When the (001) face of calcium bismuth oxide (CaBi2O4) in #12 is calculated with r2SCAN+rVV10, the surface formation energy is 0.4 J/m².
When the (01-12) surface of Sb3Te2 in R-3m is calculated with r2SCAN+rVV10, the surface formation energy is 0.3 J/m².
We ran DFT (r2SCAN) on the (001) face of lanthanum zinc silicide (La6ZnSi2) in #40 and found that its surface formation energy is 0.8 J/m².
When the (21-30) face of hafnium tungsten selenide (Hf9W4Se) in #194 is calculated with DFT (r2SCAN), the surface formation energy is 1.9 J/m².
We ran DFT (r2SCAN) on the (001) face of post-perovskite CaPtO3 and found that its surface formation energy is 1.7 J/m².
We ran DFT (r2SCAN) on the (101) surface of CaPrSi3 in Cmcm and found that its surface formation energy is 0.8 J/m².
When the (100) surface of Mg(BrO3)2·H2O in P21/c is calculated with DFT (r2SCAN), the surface formation energy is 0.3 J/m².
We ran DFT (r2SCAN) on the (11-22) face of K2TeO3 in #147 and found that its surface formation energy is 0.3 J/m².